Calculated properties

ωB97M-V//ωB97X-D3(BJ) gives gaseous AlMe3(C2H4) (name: (ethylene)trimethylaluminium) (remark: not checked against measurements) an IP_vert of 9.33 eV, an adiabatic ionization potential of 8.35 eV, an AEA of 0.56 eV and a VDE of the anion of 1.98 eV.
r2SCAN with HSE06 band edges predicts that a Ru atom occupying an Al lattice site in ordered In0.125Al0.875N (#8) (ordered alloy, 4-fold N-coordinated 4b site, mean host bond length 1.90 Å, μ(Ru) = -0.97 eV and μ(Al) = -3.06 eV with respect to the elements) (remark: an unsure finite-size correction; not checked against measurements) has a formation energy in the +3 charge state with the Fermi level at the valence band maximum of 0.45 eV and a formation energy in the -3 charge state with the Fermi level at the valence band maximum of 17.26 eV.